DFT results

r2SCAN with half a core hole gives an O atom (neighbours Ga at 1.89 Å (which has 5 O), Ga at 1.96 Å (6 O), Ga at 1.98 Å (5 O), Ga at 2.04 Å (5 O)) in Ga-Zn-O in the amorphous phase (Ga:Zn at. ratio 5:1) (no defects, quench #8, broadening = 1 eV, energy calibrated to expt. ZnO peak) (remark: such values missed their lab check; a learned potential made the glass) an onset of the O K-edge absorption (where the cross-section reaches 0.25 Mb) of 533.39 eV, a centroid of the O K-edge absorption (over 528 to 548 eV) of 539.86 eV, a peak energy of the O K-edge absorption (1st of 3 peaks) of 535.4 eV, a peak energy of the O K-edge absorption (2nd of 3 peaks) of 539.8 eV and a peak energy of the O K-edge absorption (3rd of 3 peaks) of 543.1 eV.
HSE predicts that substitutional Fe on the Y site in bixbyite Y$_{2}$O$_{3}$ (ground-state structure at each charge state q) (remark: not checked against measurements) has a transition level above valence band (0/-1) of 3.34 eV, a pressure coefficient of the transition level's height above the valence band (0/-1) of 46 meV/GPa and a pressure coefficient of the transition level's depth below the conduction band (0/-1) of -17 meV/GPa.
r2SCAN ΔSCF on r2SCAN+rVV10 geometries predicts that a C atom (bonded to 3 H and Al; one of 2 alike) of intact adsorbed AlMe2Cl on pristine monoclinic HfO$_{2}$(001) (at a coverage of 0.95/nm²) (remark: not checked against measurements; the surface is metastable, as it has a lower form; a bond of the surface opens) has a core-level C 1s binding-energy shift (relative to C bonded to 3 H and Al in gaseous AlMe2Cl) of -1.56 eV, an initial-state part of the C 1s shift (relative to C bonded to 3 H and Al in gaseous AlMe2Cl) of -0.59 eV and a final-state (screening) part of the C 1s shift (relative to C bonded to 3 H and Al in gaseous AlMe2Cl) of -0.97 eV.
r2SCAN+rVV10 gives the reaction Sn-O + H2O → Sn-OH + H-O of one molecule with one Sn-O bond in amorphous phase of SnO$_{2}$ (at the saddle point, site: 1.97 Å Sn–O bond selected for low product energy, Sn coordinated by 5 O, leaving O by 2 Sn, angle to the bond 142°) (remark: a learned potential made the glass; other bonds change too; the attacked bond doesn't fully break) a Bader charge of the attacked Sn of 2.52 e, a Bader charge of the leaving O of -1.26 e, a Bader charge of the molecule's O of -1.30 e and a Bader charge of the transferred H of 0.64 e.
r2SCAN+rVV10 predicts that the reaction CH3(g) + H* → CH4(g) (abstraction by a radical) at a surface N adatom on H-covered InN(0001)-(2×2) surface with N adatoms (in-plane supercell area 1.30 nm²) (remark: not checked against measurements; an electron probably moves on adsorption; the surface has already gained unpaired spins) has an adsorption energy before reaction (negative if bound) of -0.85 eV.
r2SCAN+rVV10 predicts that a free-standing (101) slab of polar orthorhombic (Pca21) Hf$_{0.5}$Zr$_{0.5}$O$_{2}$ with 8 cation layers (polar c axis, layer-by-layer Hf/Zr ordering, 3 adsorbed HCl per face per 37 Å² surface unit cell) (remark: not checked against measurements; it may have no barrier to the lower form; only metastable) has a mean bond length in cation layer 7 (counted from the polarization's positive face) of 2.137 Å and a mean bond length in cation layer 8 (counted from the polarization's positive face) of 2.234 Å.
LAK ΔSCF on r2SCAN geometries gives an O atom (neighbours Ga at 1.89 Å (which has 5 O), Ga at 1.96 Å (5 O), In at 2.33 Å (5 O), In at 2.64 Å (6 O); 2.73 Å from the defect) at interstitial H (charge -1; as H on metal; nearest metals In at 1.9 Å, In at 2.2 Å, In at 2.7 Å, In at 2.8 Å and Ga at 2.9 Å) in amorphous oxide with a metal composition of In:Ga:Zn = 3:2:1 (remark: not checked against measurements; a learned potential made the glass; usually not the lowest form at this charge; without the cell's charged background, about 0.2 eV higher per unit of positive charge) a core-level O 1s binding-energy shift (relative to its element's mean in the defect-free film) of -0.20 eV.
HSE predicts that Au on Si's site next to Ge on Si's site in diamond cubic Si (Fd-3m) (net spin 2 μB at charge +1 and 3 μB at charge 0) (remark: the spin is unsure; such barriers missed their lab check, and real ones can be far lower) has a Marcus capture barrier (electron capture at charge +1) of 1.61 eV and a Marcus capture barrier (hole capture at charge 0) of 0.06 eV.
r2SCAN+rVV10//rev-vdW-DF2 predicts that the reaction SiI$_{2}$CH$_{3}$* → CH$_{3}$* + SiI$_{2}$* on Mo/Si-terminated tetragonal MoSi$_{2}$(110) (remark: the same calculation in rev-vdW-DF2 missed its lab check) has an activation barrier from the adsorbed reactant of 2.12 eV.
GGA-PBEsol gives the band of the O-H stretch of OH bonded to Ga and In (one mode per cell) at the reacting site before the step O-H* + SiH3(NiPr2) → O-SiH3* + HNiPr2 on amorphous InGaZnO4 with 6.9 OH per nm² (1.2 nm² cell) (remark: one small patch, and a learned potential made the glass) a mean length of the stretching bonds of 0.975 Å.
ωB97M-V//ωB97X-D3(BJ) predicts that PF$_{3}$⁻ loss from Ru(PF$_{3}$)$_{5}$⁻ to form Ru(PF$_{3}$)$_{4}$ in the gas phase (remark: not checked against measurements) has a dissociation energy at 0 K of 3.50 eV.
RPBE on rescaled r2SCAN geometries predicts that diffusion of interstitial P in IrO$_{2}$ (No. 136) (remark: not checked against measurements; reaching this path from the most stable site may cost more) has a migration barrier for diffusion along [001] (without zero-point energy) of 2.06 eV and a migration barrier for diffusion along [001] (with zero-point energy from r2SCAN) of 1.97 eV.
r2SCAN on HSE06 geometries gives substitutional Al on the Si site paired with an interstitial H atom in HfSiO$_{4}$ (No. 141) (+1 charge state, S = 1/2, symmetry close to C1) a net spin on all the Al atoms of -0.01 electrons, a net spin on all the H atoms of 0.00 electrons, a net spin on all the Hf atoms of -0.03 electrons, a net spin on all the O atoms of 1.04 electrons and a net spin on all the Si atoms of -0.01 electrons.
LAK ΔSCF on r2SCAN geometries predicts that an In atom (with a share of the trapped electrons; neighbours O at 2.10, 2.10 and 2.34 Å; H at 2.39 Å; nearest metal In at 2.78 Å; 1.41 Å from the defect) at an O vacancy holding one H (charge -1; as H on metal; the missing O was bonded to 2 In and 1 Zn; nearest metals In at 1.4 Å, In at 2.0 Å, Zn at 3.1 Å, Zn at 3.2 Å and In at 3.7 Å) in amorphous In-Zn oxide (In:Zn = 2:1) (remark: not checked against measurements; a learned potential made the glass; metals trap two of the electrons, and in HSE06 such forms are almost never as stable as charge +1; includes a lasting rearrangement of the glass; without the cell's charged background, about 0.2 eV higher per unit of positive charge) has a core-level In 3d binding-energy shift (relative to its element's mean in the defect-free film) of 0.09 eV.
r2SCAN+rVV10 on rev-vdW-DF2 geometries gives an ordered monolayer of the thiol C12H23F3S (R-SH → RS* + ½ H2, R = 12,12,12-trifluorododecyl) on pristine Rh(111) (remark: not checked against measurements; a small difference, which magnifies errors) a reaction energy per added molecule (on going from 3.22 to 4.02 per nm², negative if favourable) of -3.3 eV and a reaction energy per added molecule (on going from 4.02 to 4.60 per nm², negative if favourable) of -2.4 eV.
PBEsol on rescaled r2SCAN geometries predicts that a free-standing 1.12 nm thick (110) film of HfN (No. 225) (7-monolayer film, J ∥ [1-10], 300 K) (remark: not checked against measurements) has a ballistic conductance per width (Fermi level shifted by -0.2 eV) of 11.9 G₀/nm, a ballistic conductance per width (Fermi level shifted by -0.1 eV) of 12.2 G₀/nm, a ballistic conductance per width (Fermi level shifted by +0.1 eV) of 12.3 G₀/nm and a ballistic conductance per width (Fermi level shifted by +0.2 eV) of 12.5 G₀/nm.
GGA-PBEsol gives the solute Sn on the (111) surface of Co (No. 225) (Sn substituting for a surface-layer Co atom at the foot of the close-packed B-type step (triangular microfacet) on unreconstructed vicinal (332), terrace width 11.3 Å, one Sn per 7.3 Å of step) a height above the unrelaxed step edge of -1.71 Å, an offset from the unrelaxed step edge towards the lower terrace of 0.87 Å and a shortest Sn-Co distance of 2.50 Å.
HSE06 ΔSCF on r2SCAN geometries gives substitutional Ga on the Ti site paired with an interstitial H atom in rutile (TiO$_{2}$) (charge 0, atom: O with 1 H at 0.98 Å, 1 Ga at 2.03 Å and 2 Ti at 2.13 to 2.14 Å, 1.0 Å from the defect) (remark: such values missed their lab check) a core-level O 1s binding-energy shift (relative to the perfect crystal) of 1.77 eV.
HSE06-D3(BJ)//r2SCAN+rVV10 with a ωB97M-V cluster correction predicts that the etch step (*O)SiCl3 + HCl(g) + H2O(g) → *OH + H2O(g) + SiCl4(g) (HCl breaking the last Si-O back bond, with H2O as the proton's relay; once the site has reacted with 2 HCl) on α-cristobalite SiO$_{2}$(101) with a surface chlorine density of 4.9 nm⁻² (A$_{cell}$ = 1.63 nm²) (remark: not checked against measurements) has a co-adsorption energy of both molecules before reaction (negative if bound) of -0.58 eV, a reaction energy (from the separated reactants to the separated products) of 0.49 eV, a reaction energy (from the separated reactants to the adsorbed products, before desorption) of -0.61 eV and a desorption energy of both gaseous products of 1.10 eV.
r²SCAN gives TaAl3 (I4/mmm) (D022 structure, in compression along [001], other stresses relaxed) a volume change (at 12% compressive strain) of -5.8 %, a volume change (at 14% compressive strain) of -5.7 %, a volume change (at 15% compressive strain) of -5.5 % and a volume change (at 16% compressive strain) of -5.3 %.
r²SCAN gives Bi migration by the vacancy mechanism in W (Im-3m) (on W's site, paired with a vacancy of W) (remark: not checked against measurements) a migration barrier (in all three dimensions) of 2.66 eV, a top of the highest hop in which the guest moves (above the lowest guest-vacancy pair) of 0.31 eV and a solute-vacancy binding energy (positive if they attract) of 1.44 eV.
r²SCAN predicts that an In atom (with a share of the trapped electrons; neighbours O at 2.20, 2.28, 2.29 and 2.31 Å; nearest metal Zn at 2.73 Å; 1.7 Å from the defect) at an O vacancy with one H 3.4 Å away (charge -1; as H on metal; the missing O was bonded to 3 In and 1 Zn; the metals nearest to the vacant site are In at 1.7 Å, Zn at 2.0 Å, Zn at 2.2 Å, Zn at 2.7 Å and Zn at 3.0 Å) in amorphous In-Zn oxide (In:Zn = 1:3) (remark: not checked against measurements; a learned potential made the glass; it may ionize in a larger cell; metals trap two of the electrons, and in HSE06 such forms are almost never as stable as charge +1; without the cell's charged background, about 0.2 eV higher per unit of positive charge; with the core hole its sign may differ) has an initial-state In 1s binding-energy shift (relative to its element's mean in the defect-free film) of 0.25 eV and an initial-state In 1s binding-energy shift (relative to the same atom without the defect) of -0.03 eV.
HISS gives C replacing O near the interface of an amorphous SiO$_{2}$ layer on amorphous InGaZnO$_{4}$ (1.2 Å from interface 1 on the amorphous SiO$_{2}$ side) (remark: one site in one model; includes a wider rearrangement of the stack; an unsure charge correction; its depth differs with its charge; the same calculation in HSE06 missed its lab check) a transition level above valence band of amorphous InGaZnO4 (+6/+4) of 1.55 eV.
harmonic transition-state theory on optB88-vdW//rev-vdW-DF2 predicts that the reaction AlCpCl* → AlCl* + (Cp)* on Al/Co-terminated CoAl(110) (remark: the same calculation in rev-vdW-DF2 missed its lab check on barriers; an adsorbate's ring lies on the surface, and has nearly left its metal) has a log10 of the forward rate constant in s⁻¹ (200 °C) of 9.4, a log10 of the forward rate constant in s⁻¹ (300 °C) of 10.1 and a log10 of the forward rate constant in s⁻¹ (400 °C) of 10.6.